LuAl2CNO (space group R-3m) by MS2 => calculated smallest direct gap 1.411 eV
PdNi3 (space group C2/m), no spin by hybrid DFT (HSE06) => density of states within about 0.2 eV of the Fermi level 0.979 states/eV per atom, mean Fermi velocity 3.144 10⁵ m/s
Pb2Hg2SSe3 (space group P3m1) by DFT-PBEsol => mean electron mass 0.23 electron masses
SnMn2SeS2 (space group C2/m) by PET-OMat-S (machine-learned potential) (remark: not the ground state) => volume 19.5 Å³ per atom
Hf3Ti3CoSeS (space group P-6), +1.6% biaxial strain in the (0001) plane, other dimensions held by r2SCAN+SOC => density of states within about 0.2 eV of the Fermi level 0.572 states/eV per atom, energy relative to the unstrained cell 8.778 meV/atom, mean in-plane stress, positive in tension 4.954 GPa
Mn2SbBi (space group R-3m) by SOGGA => density of states within about 0.2 eV of the Fermi level 0.568 states/eV per atom, mean Fermi velocity 5.449 10⁵ m/s, spin polarisation near the Fermi level -15.17 %, largest spin moment on one atom 3.641 μB
In5Al3P4Sb4 (space group R3m), +0.8% biaxial strain in the (0001) plane by hybrid DFT (HSE06) => volume 28.4 Å³ per atom
Ni7Co (space group R-3m) by hybrid DFT (HSE06) => net moment 0.94 μB per atom
Zn4STe3 (space group R3m) by PET-MAD-S 1.6 (machine-learned potential) => energy of formation -0.65 eV per atom
coesite (SiO2), -2% biaxial strain in the (100) plane by DFT-PBEsol => mean electron mass 0.47 electron masses [experimental value: SiO2 (amorphous): electron mass 0.5 m_e (film, tunnelling effective mass, thermally grown thin oxide, Fowler-Nordheim tunnelling)]
fergusonite LuNbO4 (space group C2/c) by DFT (r2SCAN) => bulk modulus 163 GPa
HfMnCoPt (space group Pmmm), +0.5% biaxial strain in the (001) plane by optB86b-vdW => calculated band gap 0.00 eV
VFe5 (space group Cmmm) by DFT-PBEsol (remark: doubtful) => calculated band gap 0.00 eV
CdHg3Te4 (space group I-42m) by DFT (r2SCAN) => energy of formation -0.29 eV per atom
LaAlHfO5 (space group C2/c) by AM05 => hole mass (harmonic mean over directions) 2.586 m_e
In2TiF6 (space group C2/m) by PBEsol+U => calculated smallest direct gap 1.485 eV
CaSnSb2O8 (space group Cmmm) by DFT (r2SCAN) => hole mass (harmonic mean over directions) 1.671 m_e
Na2NiCrF7 (space group Imma), -0.5% biaxial strain in the (001) plane by SevenNet-l3i5+D3(BJ) (machine-learned potential) => energy relative to the unstrained cell 0.278 meV/atom, mean in-plane stress, positive in tension -0.708 GPa
Sc3Ga2N5 (space group I-4m2), -2.4% biaxial strain in the (001) plane by DFT (r2SCAN) => mean electron mass 0.90 electron masses
Hf5IrGa2 (space group I4/mmm) by DFT-PBEsol => volume 18.2 Å³ per atom
Fe2CrMn (space group Fm-3m) by SOGGA11 => elastic constant C12 145.2 GPa, elastic constant C44 115.7 GPa, largest spin moment on one atom 2.257 μB, Poisson's ratio (Hill average) 0.307, longitudinal speed of sound in a polycrystal 5.996 km/s, transverse speed of sound in a polycrystal 3.164 km/s
Mg2AuInS4 (space group I-42m), +1% biaxial strain in the (001) plane by hybrid DFT (HSE06) => calculated band gap 2.21 eV
Ag3GeF7 (space group R3m), +1.5% uniaxial strain along [11-20] by DFT-PBEsol => calculated band gap 0.62 eV
orthorhombic PbF2 by WC => calculated band gap 4.09 eV [experimental value: PbF2 (phase not stated): band gap 5.8 eV (300 K)]
AlB2-type PuB2, +2% uniaxial strain along [0001] by DFT-PBEsol (remark: not the ground state) => net moment 1.29 μB per atom
MoIrSi (space group P-62m) by DFT (LDA) => density of states within about 0.2 eV of the Fermi level 0.893 states/eV per atom
ThCu2Sb2 (space group P-3m1), +2.25% biaxial strain in the (0001) plane by SevenNet-l3i5 (machine-learned potential) => energy relative to the unstrained cell 5.163 meV/atom, mean in-plane stress, positive in tension 1.491 GPa
Hf2Ge (space group I4/mcm), -1.5% uniaxial strain along [110] by DFT (r2SCAN) => energy relative to the unstrained cell 3.088 meV/atom, uniaxial stress, positive in tension -3.465 GPa
CoPd2NiSi4 (space group Pm) by DFT (LDA) => energy of formation -0.58 eV per atom
Pd4Ag2Au (space group Immm) by SevenNet-0 (machine-learned potential) => volume 16.6 Å³ per atom
FeCo4Pd (space group P6/mmm) by EAM (force field) => bulk modulus 174 GPa
C4O2Te4 (space group P21/c) by rVV10 => energy of formation 0.17 eV per atom